Computed values

At the PET-OMat-S (machine-learned potential) level, Cd2PbSTe2 (space group P3m1) shows a ΔE$_{f}$ of -0.4 eV/atom.